| compound | case | functional | remark | result |
|---|---|---|---|---|
| unsupported 6-cation-layer slab model of the (111) surface of cubic fluorite CeO₂ (Fm-3m) | p(1×2) cell, clean slab | one-shot HSE06 on r2SCAN+rVV10 orbitals and geometries | not checked against measurements; the k-mesh can miss a band edge | ionisation energy (mean of both faces) 7.17 eV |
| free-standing 6-cation-layer (100) slab of body-centred tetragonal P42/mnm ZnO | indexed with a = 5.5 Å, b = 5.5 Å, c = 3.3 Å, (2×1) slab, each surface with 4 adsorbed H₂O per 36 Å² | r2SCAN+rVV10 | the same calculation in HSE06 missed its lab check; some molecules are loosely bound and turn easily; sensitive to the arrangement of H; the k-mesh can miss a band edge | ionisation energy (from the bulk band edge, mean of both faces) 5.84 eV |
| a free-standing (100) film of 3 cation layers cut from polar orthorhombic (Pca21) ZrO2 | polar axis c, bare | r2SCAN+rVV10 | the same calculation in HSE06 missed its lab check; it may have no barrier to the lower form; only metastable; the k-mesh can miss a band edge | ionisation energy (from the bulk band edge, face with the higher vacuum level) 7.86 eV; ionisation energy (from the bulk band edge, face with the lower vacuum level) 7.62 eV |
| freestanding (100)-oriented ZrO₂ thin film 6 cation layers thick, cut from the ferroelectric orthorhombic Pca2_1 phase | polar axis c, bare 1×2 supercell (51 Å²), 2 Sm_Zr and 1 V_O in the middle layers | r2SCAN+rVV10 | not checked against measurements; the doped film is only metastable; the k-mesh can miss a band edge; 4f levels left out | ionisation energy (face with the higher vacuum level) 7.58 eV; ionisation energy (face with the lower vacuum level) 7.22 eV; electron affinity (face with the higher vacuum level) 3.89 eV; electron affinity (face with the lower vacuum level) 3.53 eV; calculated band gap (counting any surface states) 3.69 eV |
| a free-standing (001) film of 6 cation layers cut from β (C2/m) Ga2O3 | indexed on a 12.2 × 3.0 × 5.8 Å cell, 2×1 cell, with 1 × (O replaced by 2 Cl) on each face per 37 Å² cell | one-shot HSE06 on r2SCAN+rVV10 orbitals and geometries | not checked against measurements; the k-mesh can miss a band edge | ionisation energy (mean of both faces) 9.11 eV; electron affinity (mean of both faces) 5.03 eV; calculated band gap (counting any surface states) 4.07 eV |
| freestanding (101)-oriented HfO₂ thin film 8 cation layers thick, cut from the ferroelectric orthorhombic Pca2_1 phase | top and bottom surfaces each with 4 adsorbed H₂O per 36 Å² cell, polar direction c | r2SCAN+rVV10 | the same calculation in HSE06 missed its lab check; it may have no barrier to the lower form; some molecules are loosely bound and turn easily; sensitive to the arrangement of H; only metastable; the k-mesh can miss a band edge | ionisation energy (from the bulk band edge, polarization's negative face) 6.85 eV |
| freestanding (101)-oriented Hf₀.₅Zr₀.₅O₂ thin film 8 cation layers thick, cut from the ferroelectric orthorhombic Pca2_1 phase | polar c axis, alternating Hf and Zr planes, 1 O adsorbed as peroxide on each surface per 37 Å² cell | one-shot HSE06 on r2SCAN+rVV10 orbitals and geometries | not checked against measurements; it may have no barrier to the lower form; only metastable; the k-mesh can miss a band edge | ionisation energy (polarization's positive face) 5.49 eV; ionisation energy (polarization's negative face) 7.71 eV; electron affinity (polarization's positive face) 1.76 eV; electron affinity (polarization's negative face) 3.97 eV; calculated band gap (counting any surface states) 3.74 eV |
| 4-cation-layer free-standing (110) slab of α-PbO₂-structured GeO₂ (Pbcn) | indices for (a, b, c) = (4.3, 5.3, 4.8) Å, 3 H₂O(ads) per 33 Å² on each side | r2SCAN+rVV10 | the same calculation in HSE06 missed its lab check; some molecules are loosely bound and turn easily; sensitive to the arrangement of H; the k-mesh can miss a band edge | ionisation energy (from the bulk band edge, mean of both faces) 7.88 eV |